Simulation summary

DFT-r2SCAN predicts that TiPd₃ (Pmmn, No. 59) (biaxial ε∥ = +3%, (001) plane) has a longest distance from Pd to its first shell of neighbours of 2.881 Å and a strain normal to the (001) plane of -2.826 %. DFT-r2SCAN predicts that PdNi₂B (Cmcm, No. 63) (biaxial ε∥ = -0.5%, (001) plane) has a longest distance from Pd to its first shell of neighbours of 2.662 Å and a strain normal to the (001) plane of 0.739 %. DFT-HSE06 gives La₄PdO₇ (C2/m, No. 12) (+0.5% axial strain in the [001] direction) a longest distance from Pd to its first shell of neighbours of 2.025 Å and a mean transverse strain of -0.122 %. DFT-r2SCAN gives RePd₅ (Cmmm, No. 65) (biaxial ε∥ = -1.2%, (001) plane) a longest distance from Pd to its first shell of neighbours of 2.848 Å and a strain normal to the (001) plane of 1.351 %. DFT-r2SCAN gives NbPd₆Cu (Amm2, No. 38) (biaxial ε∥ = +1%, (010) plane) a longest distance from Pd to its first shell of neighbours of 2.912 Å and a strain normal to the (010) plane of -0.841 %. DFT-r2SCAN predicts that Ca2Pd6Ga (C2/m) (+2% uniaxial strain along [100]) has a longest distance from Pd to its first shell of neighbours of 3.222 Å and a mean transverse strain of -0.670 %. DFT-r2SCAN predicts that PdSn3 (Cmce) has a longest distance from Pd to its first shell of neighbours of 2.954 Å. DFT-r2SCAN gives VPd₂ (Immm, No. 71) (biaxial ε∥ = -1%, (010) plane) a longest distance from Pd to its first shell of neighbours of 2.752 Å and a strain normal to the (010) plane of 1.378 %. DFT-r2SCAN predicts that Pd₂PtC₂ (C2, No. 5) (biaxial ε∥ = -1.5%, (010) plane) has a longest distance from Pd to its first shell of neighbours of 2.230 Å and a strain normal to the (010) plane of 2.280 %. DFT-r2SCAN predicts that TiPd₂Ag₄ (C2/m, No. 12) (-0.5% axial strain in the [010] direction) has a longest distance from Pd to its first shell of neighbours of 3.151 Å. DFT-PBEsol predicts that CoPdNi4 (C2/m) (+1.5% uniaxial strain along [100]) has a longest distance from Pd to its first shell of neighbours of 2.568 Å and a mean transverse strain of -0.523 %. DFT-r2SCAN gives RuPd₅ (C2/m, No. 12) (+1.6% axial strain in the [100] direction) a longest distance from Pd to its first shell of neighbours of 2.809 Å and a mean transverse strain of -0.521 %. DFT-r2SCAN gives Pd₃Au₃In₂ (Pmmm, No. 47) (-0.5% axial strain in the [001] direction) a longest distance from Pd to its first shell of neighbours of 2.928 Å and a mean transverse strain of 0.213 %. DFT-r2SCAN predicts that RuPdNi2B2 (Fmm2) has a longest distance from Pd to its first shell of neighbours of 2.843 Å. DFT-r2SCAN gives Ag5PdAl (P1) (at 4 GPa) a longest distance from Pd to its first shell of neighbours of 2.974 Å and a change in volume of -3.136 %. DFT-PBEsol gives Mn₃PtPdNi₇ (Pmmm, No. 47) (under an applied pressure of 1.5 GPa) a longest distance from Pd to its first shell of neighbours of 2.643 Å and a change in volume of -0.659 %.